{"compound": "α-cristobalite SiO₂(101) surface with 2.4 OSi(CH3)3 and 2.4 OH groups per nm²", "system": "C atom (in a molecule with no bond to the surface; bonded to 3 H and N; one of 4 alike) of intact adsorbed Zr(NEtMe)4, coverage = 0.61/nm2", "method": "r²SCAN ΔSCF on r²SCAN+rVV10 geometries", "remark": "its lab check passed, but had no case like this; one of several forms of this termination", "EB(C 1s) (adsorbate-free surface E_vac = 0, calibrated to one experimental line) [eV]": 290.00}